Simulation summary

Within r²SCAN+rVV10, HfW₂O₈ (hafnium tungstate) (C2/c) is found to have a highest principal lattice thermal conductivity (LTC) at room temperature from an r2SCAN phonon BTE calculation of 3.34 W/m-K.

Within DFT-r2SCAN, ScAl₂CON (R3̄m) is found to have a highest principal lattice thermal conductivity (LTC) at room temperature from an r2SCAN phonon BTE calculation of 32.46 W/m-K.

CaTeO4 (Pbcn) was studied in DFT-r2SCAN, where its highest principal lattice thermal conductivity (LTC) at room temperature from an r2SCAN phonon BTE calculation equals 7.74 W/m-K.

CdBe₂Te₃ (Cc) was studied in DFT-r2SCAN, where its highest principal lattice thermal conductivity (LTC) at room temperature from an r2SCAN phonon BTE calculation equals 8.05 W/m-K.

Within DFT-r2SCAN, ScGaO₃ (C2/m) (temperature: 300) is found to have a highest principal lattice thermal conductivity (LTC) at room temperature from an r2SCAN phonon BTE calculation of 32.15 W/m-K, an isotopically pure average lattice thermal conductivity at room temperature (r2SCAN, BTE) of 22.21 W/m-K, a τ_4ph⁻¹/τ_tot⁻¹ for heat-carrying modes (r2SCAN-BTE, T = 300 K) of 3.7 %, a phonon mean free path at 50% cumulative lattice thermal conductivity at room temperature (BTE, r2SCAN) of 61.6 nm, a phononic thermal conductivity κ_ph parallel to the crystallographic a axis at room temperature from the BTE at the r2SCAN level of 15.37 W/m-K and a b-axis lattice thermal conductivity at room temperature from the Boltzmann transport equation with r2SCAN of 32.15 W/m-K.

Y₂SnTe₄ (C2/m) was studied in r²SCAN+rVV10, where its highest principal lattice thermal conductivity (LTC) at room temperature from an r2SCAN phonon BTE calculation equals 1.45 W/m-K.

Within r²SCAN+rVV10, InAsSe (Pbam) (temperature: 300, grain: 20) is found to have a highest principal lattice thermal conductivity (LTC) at room temperature from an r2SCAN phonon BTE calculation of 10.64 W/m-K, an isotopically pure average lattice thermal conductivity at room temperature (r2SCAN, BTE) of 4.32 W/m-K, a τ_4ph⁻¹/τ_tot⁻¹ for heat-carrying modes (r2SCAN-BTE, T = 300 K) of 10.9 %, a phonon mean free path at 50% cumulative lattice thermal conductivity at room temperature (BTE, r2SCAN) of 36.8 nm, a phononic thermal conductivity κ_ph parallel to the crystallographic a axis at room temperature from the BTE at the r2SCAN level of 0.76 W/m-K and a b-axis lattice thermal conductivity at room temperature from the Boltzmann transport equation with r2SCAN of 1.40 W/m-K.

RuAsTe (P2₁/c) was studied in DFT-r2SCAN, where its highest principal lattice thermal conductivity (LTC) at room temperature from an r2SCAN phonon BTE calculation equals 23.79 W/m-K.